Calculated properties

r2SCAN on r2SCAN+rVV10 geometries predicts that a Ta atom (bonded to 5 N, and to N of the surface) of intact adsorbed Ta(NMe2)5 on distorted form of the adsorbate-free c-TaN(100) surface (coverage 0.65 per nm²) (remark: the thin slab distorts; the surface is metastable, as it has a lower form; partly dissociated, with a bond stretched by over 18%) has a Bader charge of Ta (ground state) of 2.53 e, a Bader charge of Ta (with the core hole, counting its charge) of 2.06 e and an adsorbate's gain of Bader electrons with the core hole (which overstates the charge transfer) of 1.13.

r2SCAN gives vacancy-assisted tantalum migration in ZrSi<sub>2</sub> (#63) (on Zr's site, paired with a vacancy of Zr, axes c < a < b) a Bader charge of Ta (at the transition state) of 0.44 e, a magnetic moment of Ta (at the transition state) of 0 μB, a relaxation volume (at the transition state) of 10.8 Å³, a shortest Ta-Si distance (at the transition state) of 2.32 Å and a shortest Ta-Zr distance (at the transition state) of 2.95 Å.

r2SCAN+rVV10 predicts that Ta on free-standing pristine 1L 1H-MoS<sub>2</sub> under +4% biaxial strain (tensile) (where it lands) has a Bader charge of Ta of 1.36 e, a Hirshfeld moment of Ta of 0.83 μB, a net spin moment of 1 μB, a shortest Ta-S distance of 2.24 Å and a shortest Ta-Mo distance of 3.13 Å.

r2SCAN predicts that the vacancy–tantalum complex (VO–TaZr) in monoclinic ZrO<sub>2</sub> (#14) (charge -3, on the O site with 3 Zr at 2.05 to 2.16 Å, atom: Ta with 4 O at 2.03 to 2.17 Å and 2 Zr at 2.77 to 2.83 Å, part of the defect) has a Bader charge of Ta (ground state) of 1.22 e.

r2SCAN on r2SCAN+rVV10 geometries gives a Ta atom (bonded to 5 Cl, and to F of the surface) of intact adsorbed TaCl5 on amorphous HfO2 with 6.7 F per nm² (coverage 0.84 per nm²) (remark: one small patch, and a learned potential made the glass; the surface is metastable, as it has a lower form; less sure, as electrons probably drifted into a level that the hole pulls down) a Bader charge of Ta (with the core hole, counting its charge) of 2.29 e and an adsorbate's gain of Bader electrons with the core hole (which overstates the charge transfer) of 0.35.

r2SCAN gives an extra Ta atom in amorphous Mo2C (relaxed from the largest voids, mean over sites) (remark: a learned potential made the glass) a Bader charge of Ta (at rest) of 1.17 e, a Bader volume of Ta (at rest) of 13.5 Å³, a magnetic moment of Ta (at rest) of 0 μB and a distance from Ta to its nearest atom (at rest) of 2.15 Å.

r2SCAN on r2SCAN+rVV10 geometries gives a surface Ta atom (bonded to 10 Ta, and to 2 Cl and Mo of the adsorbate; 0.1 Å above the adsorbate-free surface's top heavy atom; one of 2 alike) beside intact adsorbed MoCl5 on bare Ta(110) (coverage 0.81 per nm²) (remark: at best metastable, as a reacted form is lower) a Bader charge of Ta (ground state) of 0.32 e and a Bader charge of Ta (with the core hole, counting its charge) of -0.38 e.

r2SCAN gives vacancy-assisted tantalum migration in Mo<sub>3</sub>Si (#223) (on Mo's site, paired with a vacancy of Mo) a Bader charge of Ta (at the transition state) of 0.79 e, a magnetic moment of Ta (at the transition state) of 0 μB, a relaxation volume (at the transition state) of 0.2 Å³, a shortest Ta-Mo distance (at the transition state) of 2.47 Å and a shortest Ta-Si distance (at the transition state) of 2.65 Å.

r2SCAN gives a Ta atom (bonded to 5 N at 2.22 to 2.28 Å; 1.8 Å from the defect's centre; 4.4 Å into the electrode from the electrode's outer plane) at an N vacancy (4.4 Å into the electrode from the electrode's outer plane) in a stack of TaN(001)/a-Al<sub>2</sub>O<sub>3</sub>/TaN(001) stack with 4.8 extra O atoms per nm² (remark: one small model of the interface; the stack has a lower, rebuilt form) a Bader charge of Ta (ground state) of 1.47 e.

r2SCAN predicts that a Ta atom (bonded to 1 H at 1.78 Å, 2 O at 2.03 to 2.10 Å and 5 N at 2.25 to 2.44 Å; bonded to the added H; 0.5 Å outside the electrode's outer plane) at interstitial H (1.8 Å into the amorphous HfO2 from the electrode's outer plane) in a stack of TaN(001)/a-HfO<sub>2</sub>/TaN(001) stack with 4.8 extra O atoms per nm² (remark: one small model of the interface; the stack has a lower, rebuilt form) has a Bader charge of Ta (ground state) of 2.49 e.

r2SCAN gives Ta substituting for Hf in amorphous Hf<sub>41</sub>Si<sub>11</sub>N<sub>48</sub> (mean over sites) (remark: a learned potential made the glass) a Bader charge of Ta of 1.84 e, a Bader volume of Ta of 13.4 Å³, a magnetic moment of Ta of 0 μB and a distance from Ta to its nearest atom of 2.07 Å.